First-principles data

| Compound | System | Theory | Remark | Result |
|---|---|---|---|---|
| monoclinic HfO2 | Ta_Hf–S_O pair, charge -1, spin 1, on the O site with 3 Hf at a mean 2.08 Å, about C1 symmetry, nucleus: Ta with 6 O at 2.14 to 2.24 Å and 1 S at 2.33 Å, part of the defect and with the most spin | PBEsol on HSE06 geometries | - | ∫(ρ↑ − ρ↓) dV over the atom's Voronoi cell 1.034 electrons |
| MgZnO2 (Pmc21) with 6.25% of the Mg sites occupied by Al (1.3×10²¹ cm⁻³) | periodically doped ordered alloy, neutral impurities, r2SCAN cell parameters from before doping, excluding SOC | LAK on r2SCAN geometries | not checked against measurements | electron–dopant scattering potential (rms matrix element × cell volume) for states 0.74 Å⁻¹ apart and 1.26 eV from the band edge 26 eV Å³ |